Computed values

The (10-11) surface of rhombohedral Ca<sub>4</sub>Se<sub>3</sub> [R-3m] (10.6 Å film) was studied in HSE06, where its calculated band gap equals 0.00 eV.
Within HSE06, Hf at a substitutional site (Hf<sub>Ru</sub>) in hexagonal close-packed Ru (1 in 36) is found to have an electronic DOS in a window of about ±0.4 eV centered on the Fermi energy of 0.625 states/eV per atom.
Within HSE06, the (010) surface of monoclinic ZnBeTe<sub>2</sub> [Cm] (6.2 Å film) is found to have a calculated band gap of 2.14 eV.
The neutral H interstitial (H<sub>i</sub>) in trigonal AlAu<sub>6</sub>La<sub>2</sub> [P-3m1] (27-atom cell) was studied in r²SCAN, where its maximum change in position of a host atom equals 0.237 Å.
Within PBEsol, a neutral Ca-on-Fe antisite in Ba3CaFe2O9 [P-3m1] (30-atom cell) is found to have a calculated highest occupied to lowest unoccupied eigenvalue gap of 0.000 eV.
The neutral N self-interstitial (N<sub>i</sub>) in orthorhombic Zr<sub>3</sub>MgN [Cmcm] (30-atom cell) was studied in OFR2, where its electronic DOS in a window of about ±0.4 eV centered on the Fermi energy equals 0.614 states/eV per atom.
Bi substituting for Sb (Bi<sub>Sb</sub>) (next to 2 Sb and 4 Sn) in orthorhombic SnSb<sub>3</sub> [Pmm2] (1 in 24) was studied in AM05 (remark: doubtful: it includes the strain energy of another functional's geometry), where its substitution energy equals 0.39 eV.
Within HSE06, the (10-10) surface of trigonal Ga<sub>3</sub>Rh<sub>2</sub>Ru [P-3m1] (7.3 Å film) is found to have an electronic DOS in a window of about ±0.2 eV centered on the Fermi energy of 0.389 states/eV per atom.
Within HSE06, orthorhombic Al<sub>3</sub>PtSr [Fmm2] is found to have a bulk modulus B<sub>0</sub> of 79 GPa.
orthorhombic Cu<sub>3</sub>InO<sub>2</sub> [Cmce] was studied in r²SCAN+rVV10, where its volume equals 15.5 Å³/atom.
The (100) surface of Ti8Ir2Ga [C2/m] (11.3 Å film) was studied in HSE06, where its calculated band gap equals 0.00 eV.
Within r²SCAN, neutral Al on the B site (Al<sub>B</sub>) in tetragonal Al<sub>3</sub>Ru<sub>4</sub>B<sub>2</sub> [P4/mmm] (36-atom cell) is found to have a mean outward displacement of first-shell atoms from the defect site of 0.110 Å and a maximum change in position of a host atom of 0.126 Å.
Within HSE06, the (010) surface of Cs2SrPb2Se4 [C2/m] (8.6 Å film) is found to have a mean NN distance of 2.920 Å, a film thickness (nucleus to nucleus) of 7.375 Å and a minimum interatomic distance of 2.593 Å.
Within HISS, a 2D form of trigonal SnGeTe<sub>3</sub> [P-31m] (2 layers) is found to have an electronic DOS in a window of about ±0.2 eV centered on the Fermi energy of 0.366 states/eV per atom.
Neutral Ca on the Al site (Ca<sub>Al</sub>) (next to 2 Al and 4 Ir) in monoclinic Al<sub>3</sub>Ir<sub>2</sub>Ca<sub>2</sub> [C2/m] (28-atom cell, from the pure elements) was studied in HSE06 (remark: doubtful: it includes the strain energy of another functional's geometry), where its E<sub>form</sub> equals 2.46 eV.
Ba2SrCl6 [Immm] was studied in PBEsol, where its G<sub>Hill</sub> equals 13.38 GPa, its Hill-averaged Young's modulus equals 35.60 GPa, its VRH Poisson's ratio equals 0.330, its isotropic aggregate V<sub>P</sub> equals 3.870 km/s and its polycrystalline shear wave velocity equals 1.949 km/s.